Crystal  System  Method  Remark  k$_{B}$ T² d ln k$_{des}$/dT for molecular desorption at 250 °C [eV]  log10 of the rate constant for non-dissociative desorption in s⁻¹ at 150 °C  log10 of the rate constant for non-dissociative desorption in s⁻¹ at 250 °C  log10 of the rate constant for non-dissociative desorption in s⁻¹ at 350 °C  log10 of the rate constant for non-dissociative desorption in s⁻¹ at 450 °C
amorphous SiO$_{2}$ surface bearing 4.1 OH groups per nm²  Si(NCO)4 adsorbed, 1.45 nm² supercell  transition-state theory on optB88-vdW//r²SCAN+rVV10  not checked against measurements; one patch of a glass that a learned potential made; the reference surface relaxed to a lower form; the slab has a lower form  1.21  5.5  8.2  10.1  11.4